First-principles data

Within optB86b-vdW on r²SCAN geometries, K migration by the vacancy mechanism in TaN (space group P-6m2) (on Ta's site, paired with a vacancy of Ta) (remark: the same calculation in r2SCAN missed its lab check; a structure wasn't relaxed in its final electronic state) is found to have an activation energy of diffusion at a fixed vacancy concentration of 2.73 eV.
Within RPBE on r²SCAN geometries, Mg migration by the vacancy mechanism in W2C (space group P-31m) (on W's site, paired with a vacancy of W) (remark: the same calculation in r2SCAN missed its lab check) is found to have an activation energy of diffusion at a fixed vacancy concentration of 3.13 eV.
Vacancy-mediated silicon diffusion in Ni2Al3 (space group #164) (substituting for Ni, as a complex with a vacant Ni site) was studied in PBEsol on r²SCAN geometries (remark: the same calculation in r2SCAN missed its lab check; the whole cell distorts, so it may depend on the cell's size; an upper bound), where its activation energy of diffusion at a fixed vacancy concentration equals 2.54 eV.
Within RPBE on r²SCAN geometries, vacancy-mediated bismuth diffusion in NiSi (space group #62) (Si-substitutional, in a pair with V_Si, axes chosen so that c > a > b) (remark: the same calculation in r2SCAN missed its lab check) is found to have an activation energy of diffusion at a fixed vacancy concentration of 0.69 eV.
Vacancy-mediated potassium diffusion in HfN (space group #225) (substituting for Hf, as a complex with a vacant Hf site) was studied in optB86b-vdW on r²SCAN geometries (remark: the same calculation in r2SCAN missed its lab check), where its activation energy of diffusion at a fixed vacancy concentration equals 4.44 eV.
Vacancy-mediated iron diffusion in Ni3Si (space group #221) (substituting for Ni, as a complex with a vacant Ni site) was studied in RPBE on r²SCAN geometries (remark: the same calculation in r2SCAN missed its lab check; an upper bound), where its activation energy of diffusion at a fixed vacancy concentration equals 0.90 eV.
Co migration by the vacancy mechanism in NbSi2 (space group P6222) (on Nb's site, paired with a vacancy of Nb) was studied in r²SCAN (remark: this method missed its lab check; an upper bound), where its activation energy of diffusion at a fixed vacancy concentration equals 4.40 eV.
Within RPBE on r²SCAN geometries, vacancy-mediated manganese diffusion in RuTi (space group #221) (substituting for Ru, as a complex with a vacant Ru site) (remark: the same calculation in r2SCAN missed its lab check; an upper bound) is found to have an activation energy of diffusion at a fixed vacancy concentration of 3.93 eV.
Vacancy-mediated palladium diffusion in TiAlN2 (space group #141) (atomically ordered alloy, impurity substituting for nitrogen and paired with a vacant nitrogen site) was studied in RPBE on r²SCAN geometries (remark: the same calculation in r2SCAN missed its lab check), where its activation energy of diffusion at a fixed vacancy concentration equals 2.36 eV.
Within RPBE on r²SCAN geometries, vacancy-mediated gallium diffusion in Ta2N (space group #162) (substituting for Ta, as a complex with a vacant Ta site) (remark: the same calculation in r2SCAN missed its lab check) is found to have an activation energy of diffusion at a fixed vacancy concentration of 3.03 eV.
Within optB86b-vdW on r²SCAN geometries, vacancy-mediated sodium diffusion in NbC (space group #225) (substituting for Nb, as a complex with a vacant Nb site) (remark: the same calculation in r2SCAN missed its lab check; an upper bound) is found to have an activation energy of diffusion at a fixed vacancy concentration of 4.61 eV.
Within RPBE on r²SCAN geometries, vacancy-mediated zinc diffusion in Mo3Al (space group #223) (substituting for Mo, as a complex with a vacant Mo site) (remark: the same calculation in r2SCAN missed its lab check; an upper bound) is found to have an activation energy of diffusion at a fixed vacancy concentration of 2.37 eV.
Vacancy-mediated beryllium diffusion in MoN (space group #62) (Mo-site substitution plus Mo vacancy, b < c < a cell convention) was studied in PBEsol on r²SCAN geometries (remark: the same calculation in r2SCAN missed its lab check; the perfect host can distort, which makes this less sure; a structure wasn't relaxed in its final electronic state), where its activation energy of diffusion at a fixed vacancy concentration equals 2.24 eV.
Fe migration by the vacancy mechanism in MoP (space group P-6m2) (on P's site, paired with a vacancy of P) was studied in r²SCAN (remark: this method missed its lab check; an upper bound), where its activation energy of diffusion at a fixed vacancy concentration equals 1.85 eV.
Vacancy-mediated tungsten diffusion in Ni2Si (space group #62) (Ni-substitutional, in a pair with V_Ni, axes chosen so that c > a > b) was studied in PBEsol on r²SCAN geometries (remark: the same calculation in r2SCAN missed its lab check), where its activation energy of diffusion at a fixed vacancy concentration equals 1.64 eV.
Within optB86b-vdW on r²SCAN geometries, vacancy-mediated antimony diffusion in RhSi (space group #62) (Si-substitutional, in a pair with V_Si, axes chosen so that c > a > b) (remark: the same calculation in r2SCAN missed its lab check) is found to have an activation energy of diffusion at a fixed vacancy concentration of 1.11 eV.